DFT results

According to DFT-r2SCAN, orthorhombic AgLa2Sc (#44) has a nearest neighbours (Sc–Ag) of 2.82 Å and a nearest neighbours (La–Ag) of 3.33 Å.